Computed values

LAK ΔSCF on r2SCAN geometries run on amorphous In-Ga-Zn oxide (In:Ga:Zn = 1:3:6), O atom (neighbours Zn at 1.95 Å (which has 4 O), Zn at 1.96 Å (4 O), Zn at 2.01 Å (4 O), Zn at 2.11 Å (4 O); 2.0 Å from the defect) at an O vacancy (charge +2; the missing O was bonded to 1 Ga and 3 Zn; nearest metals Zn at 2.0 Å, Zn at 2.1 Å, Zn at 2.1 Å, Ga at 2.5 Å and Zn at 3.2 Å) (remark: not checked against measurements; a learned potential made the glass; without the cell's charged background, about 0.2 eV higher per unit of positive charge) finished: core-level O 1s binding-energy shift (relative to its element's mean in the defect-free film) = 0.19 eV
r2SCAN with a full core hole run on amorphous In-Ga-Zn oxide (In:Ga:Zn = 3:1:2), O atom (neighbours Zn at 1.95 Å (which has 4 O), In at 2.13 Å (5 O), In at 2.16 Å (5 O), In at 2.17 Å (6 O); 2.59 Å from the defect) at an O vacancy (charge 0; the missing O was bonded to 4 In; nearest metals In at 2.0 Å, In at 2.1 Å, In at 2.2 Å, In at 2.6 Å and Ga at 3.5 Å) (remark: such values missed their lab check; a learned potential made the glass; includes a lasting rearrangement of the glass) finished: shift of the onset of the O K-edge absorption (relative to the same atom without the defect) = -0.27 eV, shift of the centroid of the O K-edge absorption (relative to the same atom without the defect) = 0.05 eV
PBEsol ΔSCF on r2SCAN+rVV10 geometries run on amorphous InGaZnO4 with 6.9 OH per nm², O atom (in Br2HOSn; bonded to H and Sn, and to Ga of the surface) of the adsorbed product of the step O-SnBr3* + H2O → O-SnBr2(OH)* + HBr (earlier: SnBr4 binds at O-H and loses Br as HBr), coverage 0.86 per nm² (remark: its lab check passed, but had no case like this; one small patch, and a learned potential made the glass; the surface is metastable, as it has a lower form; the product may have lower forms) finished: core-level O 1s binding energy (from the vacuum level of the adsorbate-free surface, calibrated to one measured line) = 536.92 eV, core-level O 1s binding-energy shift (relative to the substrate's own line) = 2.28 eV
r2SCAN+rVV10 run on pristine In0.5Ga0.5As (110) facet, N atom (in F2N; bonded to 2 F, and to As of the surface) of reacted NF3 (split into F2N (on As) and F (on Ga and In)), adsorbate coverage of 0.69 per nm² (remark: the alloy is an ordered stand-in; other products may be lower) finished: shortest bond length N-F = 1.41 Å, longest bond length N-F = 1.44 Å, bond length N-As (to the surface) = 2.01 Å, height above the adsorbate-free surface's top heavy atom = 1.6 Å
ωB97M-V//ωB97X-D3(BJ) run on gas-phase protolysis YCp3 + HCOOH → Y(HCOO)Cp2 + CpH finished: Eckart tunneling factor at the highest transition state (100 °C) = 1, Eckart tunneling factor at the highest transition state (200 °C) = 1, Eckart tunneling factor at the highest transition state (300 °C) = 1, Eckart tunneling factor at the highest transition state (400 °C) = 1
rev-vdW-DF2//r2SCAN+rVV10 run on Si(110), with one H on each top Si atom, after replacing 9.6 H per nm² by I, reaction H(surface) + 1/2 I2(g) → I(surface) + 1/2 H2(g), 1.25 nm² cell (remark: r2SCAN+rVV10 missed its lab check on metals; a rebuilt layer, which a real surface needn't reach) finished: mean reaction energy (from zero up to this coverage) = -0.52 eV
HSE06 hybrid DFT run on wurtzite GaN (space group P63mc), Zn on Ga's site next to Zn on Ga's site, charge 0, spin 1, about Cs symmetry, nucleus: Zn with 4 N at 1.99 to 2.06 Å, part of the defect, 2.06 Å from the atom with the most spin, mean of 2 alike (remark: probably depends on the cell's size; the isotropic part lacks core polarization) finished: isotropic ⁶⁷Zn hyperfine coupling a = -28.3 MHz, axial ⁶⁷Zn hyperfine coupling b (A∥ = a + 2b) = 2.86 MHz
CCSD(T)//ωB97X-D3(BJ) run on unimolecular gas-phase decomposition of Nb(SiH3)F4 to NbF4 + SiH3 (remark: not checked against measurements) finished: bond dissociation energy at 0 K = 1.82 eV
r2SCAN meta-GGA run on 2H-tungsten diselenide, (N_Se–P_Se) defect complex, 2H polytype, at the measured lattice, charge 0, C1 symmetry, atom: the defect's P, with 3 W as neighbours finished: on-site force constant (stiffest axis, with all other atoms held) = 13.7 eV/Å², on-site force constant (middle axis, with all other atoms held) = 12.6 eV/Å², on-site force constant (softest axis, with all other atoms held) = 12.3 eV/Å²
r2SCAN with HSE06 band edges run on Al3InP4 (space group #215), Zn_In defect, chemically ordered alloy (remark: may be too deep; the host's gap may be too narrow; only probably shallow; this method missed its lab check) finished: transition level above valence band (0/-1) = 0.18 eV, transition level below conduction band (0/-1) = 2.22 eV
HSE06 hybrid DFT run on an O vacancy with added 2 F near the interface of amorphous HfO2 on amorphous InGaZnO4, 5.7 Å into the amorphous HfO2 from interface 1 (remark: one site in one model; a lower structure may be missing; not checked against measurements) finished: binding energy (positive if bound) relative to 2 free F atoms (Fermi level at mid-gap of amorphous InGaZnO4) = 5.86 eV, binding energy (positive if bound) relative to 2 free F atoms (Fermi level at the CBM of amorphous InGaZnO4) = 8.48 eV
DFT (PBEsol) run on TiSi2 (space group P6222), C40 structure, in shear on (0001) along [01-10], other stresses relaxed finished: true shear stress (at 21% shear strain) = 13.5 GPa, true shear stress (at 24.5% shear strain) = 14.7 GPa, true shear stress (at 25.4% shear strain) = 14.7 GPa, true shear stress (at 26.2% shear strain) = 14.2 GPa, true shear stress (at 28% shear strain) = 13.8 GPa
HSE06-D3(BJ)//r2SCAN+rVV10 run on β-Si3N4(0001) with mixed NH2 (6.0 per nm²) and NH (6.0 per nm²) termination, reaction N-SiH2(NEt2)* + NH2 → N-SiH(NH2)(NEt2)* + H (ligand's substitution by a radical; following N-H* + SiH2(NEt2)2 → N-SiH2(NEt2)* + HNEt2; the grafted Si is bonded to one NH of the surface), surface cell area 1.50 nm² (remark: not checked against measurements; an electron probably moves on adsorption; the surface has already gained unpaired spins) finished: adsorption energy before reaction (negative if bound) = -0.54 eV
optB86b-vdW on r2SCAN geometries run on TiRu (space group #221), gold diffusion by exchange with a vacancy, on the Ti sublattice, in a pair with one Ti vacancy (remark: not checked against measurements; an upper bound; activation energies built on it missed their lab check) finished: migration barrier (in all three dimensions) = 2.52 eV, top of the highest hop in which the guest moves (above the lowest guest-vacancy pair) = 2.52 eV
harmonic transition-state theory on rev-vdW-DF2 run on SiH4* → SiH3* + H* on Ru(0001) already carrying 6.9 × 10¹⁴ Cl adatoms/cm², 1.02 nm² surface supercell (remark: this method missed its lab check on clean surfaces' barriers; any barrier to entering the layer is left out) finished: log10 of the reaction probability per collision from the gas (300 °C, if the layer doesn't block it) = 0.0
HSE06 hybrid DFT run on ZnO (zinc oxide), (Li_Zn–N_O) defect complex, charge -1, spin 1/2, about C3v symmetry, nucleus: N with 3 Zn at 1.92 to 1.93 Å and 1 Li at 2.32 Å, part of the defect and with the most spin finished: principal ¹⁴N hyperfine value (smallest in size) = -10.7 MHz, principal ¹⁴N hyperfine value (middle in size) = -10.7 MHz, principal ¹⁴N hyperfine value (largest in size) = 103 MHz, core-polarization part of the isotropic ¹⁴N hyperfine coupling = -38.5 MHz
r2SCAN meta-GGA run on amorphous ternary oxide containing gallium and zinc in a mole ratio of 5 to 1, O atom (bonded to 2 Ga; to 2 Ga and 1 Zn without the defect; 1.55 Å from the defect) at interstitial H (charge +1; as a hydroxyl; nearest metals Ga at 2.3 Å, Ga at 2.5 Å, Zn at 2.6 Å, Ga at 2.6 Å and Zn at 3.1 Å) (remark: such values missed their lab check; a learned potential made the glass) finished: quadrupole coupling C_Q of ¹⁷O = -5.56 MHz, field-gradient asymmetry η = 0.86
harmonic transition-state theory on RPBE//rev-vdW-DF2 run on Rh(CH2CHCH2)3* dissociation to Rh(CH2CHCH2)2(CH2CHCH)* + H* on H/Rh(211) with an initial coverage of 11.2 H atoms/nm², 1.78 nm² surface supercell (remark: any barrier to entering the layer is left out; only an estimate, as no saddle converged; may be too fast, as any rise to the separated fragments isn't counted) finished: log10 of the reaction probability per collision from the gas (300 °C, if the layer doesn't block it) = -11.5
r2SCAN+rVV10 run on polar orthorhombic (Pca21) ZrO2 with Sc on 12.5% of the cation sites and W on 6.25% of the cation sites, stress-free, one quasi-random Zr26Sc4W2O64 cell, uniform polarization reversal with the polar and spacer layers swapping roles (remark: another path to the same state is lower) finished: volume per cation site (at the transition state) = 36.04 Å³, calculated band gap (at the transition state) = 3.29 eV
HSE06 hybrid DFT run on near-interface Si vacancy bearing 3 H atoms in the Si2N2O/Si(001) stack, located in Si, interface 1 at a distance of 3.5 Å (remark: one site in one model; an unsure charge correction; a broken-symmetry spin state; this method missed its lab check) finished: transition level above valence band of Si (+2/+1) = 0.19 eV
rev-vdW-DF2 run on surface reaction CH3CCHC(CH3)O_ads → CH3CCHCCH3_ads + O_ads on CoSi2(110), Co/Si termination (remark: this method missed its lab check) finished: activation barrier from the adsorbed reactant = 0.62 eV
ωB97X-D3(BJ) run on the gas-phase protolysis Zn(C2H5)(NH2) + NH3 → Zn(NH2)2 + C2H6 finished: reaction entropy at 298 K and 1 bar = -12.6 J/(mol K), zero-point contribution to the reaction enthalpy = 2.3 kJ/mol
rev-vdW-DF2 run on cyclo[CH2CH2CH2CHCH2CH2CHCH]* → cod* + H* on Pt(111), cod: 1,5-cyclooctadiene (remark: not checked against measurements) finished: reaction energy (each species adsorbed separately) = -0.01 eV
LC-ωPBE-D3(BJ)/SMD//B3LYP-D4 run on Al–N bond scission in Al(OH)F(H2O)-NHAl(OH)2(H2O), a molecular model of AlN, via acidic hydrolysis with H3O⁺ in water, 3 extra explicit H2O, [etchant] = 1 M, hydrolysis pathway (remark: this method missed its lab check; includes the metal's uptake of water; the metal may hold too few waters; forms with a further bridge, which can be much lower, were left out) finished: Gibbs energy of the reactant complex relative to the separated reactants (25 °C) = -36.1 kJ/mol, Gibbs energy of the transition state relative to the separated reactants (Al-N breaks and H transfer, 25 °C) = 38.5 kJ/mol, Gibbs energy of the product complex relative to the separated reactants (25 °C) = -89.2 kJ/mol